DFT results

## tetragonal PoAlGaTe4 (space group I-4, no. 82)
r²SCAN results
density: 5.731 g/cm³
mean distance to the nearest neighbour: 2.715 Å
lattice constant a: 8.272 Å
lattice constant c: 6.912 Å
mean distance from the Te site to its 2 nearest neighbours: 2.650 Å

## orthorhombic ZrLaC (space group Pmmn, no. 59)
r²SCAN results
density: 5.938 g/cm³
mean distance to the nearest neighbour: 2.394 Å
lattice constant a: 3.532 Å
lattice constant b: 4.681 Å
lattice constant c: 8.191 Å
mean distance from the Zr site to its 4 nearest neighbours: 2.324 Å

## tetragonal PtPd2Hf (space group P4/mmm, no. 123)
r²SCAN results
density: 15.34 g/cm³
mean distance to the nearest neighbour: 2.807 Å
mean distance from Pd to its 12 nearest neighbours: 2.821 Å
mean distance from Pt to its 12 nearest neighbours: 2.821 Å

## hexagonal CuLaTe (space group P-6m2, no. 187)
r²SCAN results
density: 7.427 g/cm³
mean distance to the nearest neighbour: 2.822 Å
lattice constant a: 4.427 Å
lattice constant c: 4.348 Å
mean distance from the Cu site to its 3 nearest neighbours: 2.556 Å

## monoclinic Pb3Cd2BaS6 (space group C2/m, no. 12)
r²SCAN results
density: 6.370 g/cm³
mean distance to the nearest neighbour: 2.804 Å
lattice constant a: 7.266 Å
lattice constant b: 12.34 Å
lattice constant c: 7.256 Å
β of the conventional cell: 109.6 °

## trigonal GaIn6YN8 (space group P3m1, no. 156)
r²SCAN results
density: 6.470 g/cm³
mean distance to the nearest neighbour: 2.128 Å
lattice constant a: 3.534 Å
lattice constant c: 22.78 Å
mean distance from the Y site to its 4 nearest neighbours: 2.214 Å

## tetragonal Ga2ZnCu3 (space group P4/mmm, no. 123)
r²SCAN results
density: 8.407 g/cm³
mean distance to the nearest neighbour: 2.568 Å
lattice constant a: 3.064 Å
lattice constant c: 8.319 Å
mean distance from the Cu site to its 8 nearest neighbours: 2.572 Å

## MgPd5As (space group P4/mmm)
r²SCAN results
density: 9.514 g/cm³
mean distance to the nearest neighbour: 2.581 Å
lattice constant a: 3.971 Å
lattice constant c: 6.987 Å
mean distance from the Pd site to its first shell of neighbours: 2.778 Å

## gamma′-Co3Ti, -1.5% (001) biaxial strain
r²SCAN results
remark: doubtful
density: 8.138 g/cm³
mean distance to the nearest neighbour: 2.498 Å
shortest distance from Ti to its first shell of neighbours: 2.498 Å
longest distance from Ti to its first shell of neighbours: 2.548 Å
strain normal to the (001) plane: 2.452 %

## Ag2ZnSiS4 (space group I-4)
r²SCAN results
density: 4.371 g/cm³
mean distance to the nearest neighbour: 2.268 Å
lattice constant a: 5.706 Å
lattice constant c: 10.21 Å
mean distance from the Ag site to its 4 nearest neighbours: 2.562 Å
experimental value: Ag2ZnSiS4 (monoclinic, Pc): density = 4.366 g/cm³ (calculated from X-ray cell)

## cubic AlIr2Nb (space group Fm-3m, no. 225)
r²SCAN results
density: 13.74 g/cm³
mean distance to the nearest neighbour: 2.705 Å
lattice constant a: 6.247 Å
mean distance from the Ir site to its 8 nearest neighbours: 2.705 Å

## Y4SbP2Se (space group P2/m)
r²SCAN results
density: 5.165 g/cm³
mean distance to the nearest neighbour: 2.872 Å
lattice constant a: 7.116 Å
lattice constant b: 4.108 Å
lattice constant c: 7.200 Å
β of the conventional cell: 109.2 °

## rhombohedral ZnNiPtLa (space group R3m, no. 160)
r²SCAN results
density: 9.724 g/cm³
mean distance to the nearest neighbour: 2.604 Å
lattice constant a: 4.301 Å
lattice constant c: 14.64 Å
mean distance from the Pt site to its 10 nearest neighbours: 2.801 Å

## MgCdHgS3 (space group Imm2)
r²SCAN results
density: 4.869 g/cm³
mean distance to the nearest neighbour: 2.502 Å
lattice constant a: 4.130 Å
lattice constant b: 4.132 Å
lattice constant c: 17.33 Å
mean distance from the S site to its 4 nearest neighbours: 2.521 Å

## monoclinic Al2AgS3I (space group Cm, no. 8)
HSE results
density: 3.672 g/cm³
mean distance to the nearest neighbour: 2.333 Å
lattice constant a: 12.86 Å
lattice constant b: 3.746 Å
lattice constant c: 7.307 Å
β of the conventional cell: 98.63 °

## monoclinic Sc2Sr2O5 (space group C2/m, no. 12)
r²SCAN results
density: 4.319 g/cm³
mean distance to the nearest neighbour: 2.113 Å
lattice constant a: 11.49 Å
lattice constant b: 4.149 Å
lattice constant c: 6.101 Å
β of the conventional cell: 114.1 °

## Ag2Cu3 (space group C2/m)
r²SCAN results
density: 9.744 g/cm³
mean distance to the nearest neighbour: 2.619 Å
lattice constant a: 8.534 Å
lattice constant b: 3.795 Å
lattice constant c: 5.997 Å
β of the conventional cell: 134.5 °

## tetragonal AlMgGa4Ni6 (space group I4/mmm, no. 139)
r²SCAN results
density: 7.777 g/cm³
mean distance to the nearest neighbour: 2.483 Å
lattice constant a: 4.109 Å
lattice constant c: 17.26 Å
mean distance from the Mg site to its 14 nearest neighbours: 2.708 Å

## monoclinic Al2Sc2GeO8 (space group C2/m, no. 12)
r²SCAN results
density: 4.196 g/cm³
mean distance to the nearest neighbour: 1.889 Å
lattice constant a: 11.24 Å
lattice constant b: 2.951 Å
lattice constant c: 9.779 Å
β of the conventional cell: 122.8 °

## cubic Ba2SiGeO6 (space group Fm-3m, no. 225)
r²SCAN results
density: 6.850 g/cm³
mean distance to the nearest neighbour: 2.053 Å
lattice constant a: 7.703 Å
mean distance from the Ba site to its 12 nearest neighbours: 2.724 Å

## V3Mo (space group P4/mmm)
GGA-PBEsol results
density: 7.652 g/cm³
mean distance to the nearest neighbour: 2.598 Å
lattice constant a: 4.240 Å
lattice constant c: 3.002 Å
mean distance from the Mo site to its 8 nearest neighbours: 2.598 Å

## trigonal ordered SnS0.5Te1.5 (space group P-3m1, no. 164)
r²SCAN+rVV10 results
density: 6.102 g/cm³
mean distance to the nearest neighbour: 2.901 Å
lattice constant a: 4.008 Å
lattice constant c: 25.52 Å
mean distance from the Sn site to its 6 nearest neighbours: 3.029 Å

## tetragonal CuPt2Mg3 (space group P4/mmm, no. 123)
r²SCAN results
density: 9.484 g/cm³
mean distance to the nearest neighbour: 2.713 Å
lattice constant a: 3.033 Å
lattice constant c: 10.02 Å
mean distance from the Pt site to its 14 nearest neighbours: 2.898 Å

## rhombohedral TaNTe (space group R-3m, no. 166)
r²SCAN+D3(BJ) results
density: 9.613 g/cm³
mean distance to the nearest neighbour: 2.359 Å
lattice constant a: 3.532 Å
lattice constant c: 30.94 Å
mean distance from the Te site to its 3 nearest neighbours: 2.894 Å